Calculated properties

Within PBEsol, Ca$_2$Ag$_2$SeTeF$_2$ [P4mm] is found to have a volume per atom of 19 A^3/atom.

The (110) surface plane of PdAuIn$_2$ [Fm$\bar{3}$m] (11.7 Å thick film) was studied in rev-vdW-DF2 (remark: doubtful: it includes the strain energy of another functional's geometry), where its surface energy per unit area equals 0.6 J m⁻².

Within r2SCAN, a neutral copper vacancy ($\mathrm{V_{Cu}}$) in IrRhCuSi [F$\bar{4}$3m] (calculated in a cell of 32 atoms) (remark: doubtful: the average over energy may be far from the value at the Fermi level itself, and can even change the other way) is found to have a D(E) averaged from about 0.4 eV below to about 0.4 eV above E$_F$ of 0.438 states/eV per atom.

SnPbGe$_4$Si$_{10}$ [Amm2] was studied in r2SCAN, where its volume per atom equals 23 A^3/atom.

Within vdW-DF2, the (110) surface plane of Sr$_2$IrGe [Amm2] (9.5 Å thick film) is found to have a D(E) averaged from about 0.2 eV below to about 0.2 eV above E$_F$ of 0.592 states/eV per atom.

Within r2SCAN, a neutral germanium vacancy ($\mathrm{V_{Ge}}$) in KNaGeO$_3$ [Pna2$_1$] (calculated in a cell of 48 atoms) is found to have an average displacement of first-nearest-neighbor atoms away from the defect site of -0.297 angstrom and a displacement d$_{max}$ of the most displaced host atom of 1.813 angstrom.

A neutral S vacancy (site 3 of 3) in Hg3Zn5S3Se5 [P3m1] (48-atom cell, from the pure elements) was studied in PET-OMat-S (machine-learned potential), where its formation enthalpy equals 1.5 eV.

Within PBEsol, Ti$_2$MoAu [P4/mmm] is found to have a D(E) averaged from about 0.4 eV below to about 0.4 eV above E$_F$ of 0.851 states/eV per atom.

CoZnSnO₄ [Imma, orthorhombic] was studied in HISS, where its max. atomic spin moment m$_s$ equals 2.699 μ_B.

Within DSH, MgCdZnSe3 [Cm] is found to have a calculated maximum gap around the Fermi energy of 3.059 eV and a calculated gap between the highest occupied and lowest unoccupied levels of 3.059 eV.

MnFe4Pt4Ni [P4mm] was studied in SevenNet-0 (machine-learned potential) (remark: not the ground state), where its incompressibility equals 155 GPa.

Within r²SCAN+D3(BJ)-ATM, a neutral O interstitial in Cu2AsO4 [I41/amd] (28-atom cell, from the pure elements) (remark: doubtful: it includes the strain energy of another functional's geometry) is found to have a formation enthalpy of 0.7 eV.